First-principles data

NbTaInC in P-3m1, #164 by mBEEF => atomic volume 15 Å3/atom